Calculated properties

crystal & space group & case & lab value & method & remark & E_form [eV atom⁻¹] \\
\hline
Cu₂NI & C2 & - & - & PET-OMAD-S (machine-learned potential) & - & 0.3 \\
YGa₂Sc₉N₁₂ & C2/m & - & - & GGA-PBE & - & -1.5 \\
W₂Se₃Te & C2/m & - & - & vdW-DF-cx & doubtful: it includes the strain energy of another functional's geometry & -0.4 \\
Si₇Ge₅N₁₆ & P1 & - & - & PBE+D3 & doubtful: it includes the strain energy of another functional's geometry & -0.7 \\
delta′-NbN & P63/mmc & - & NbN (phase not stated): formation enthalpy = -56.2 kcal/mol (298 K) & PET-OMAD-S (machine-learned potential) & - & -1.3 \\
Pt₅Rh₃ & I4/mmm & - & - & GGA-PBE & - & 0.0 \\
1T-PtSe2 & P-3m1 & sheet, 1 layer & - & DFT-LDA & doubtful: it includes the strain energy of another functional's geometry & -0.3 \\
Cd₃Zn₃Se₃TeS₂ & Cm & - & - & PET-OMat-S (machine-learned potential) & - & -0.6 \\
Fe₂Sc₃InS₈ & R-3m & - & - & MACE-MPA-0 (machine-learned potential) & - & -1.1 \\
ZrTa₂C₃ & P-3m1 & - & - & MACE-MPA-0 (machine-learned potential) & - & -0.8 \\
HgIn₂S₄ & Fd-3m & - & - & PBE+D3(BJ) & - & -0.8 \\
Mo₄S₄SeTe₃ & P3m1 & - & - & rVV10 & doubtful: it includes the strain energy of another functional's geometry & -0.5 \\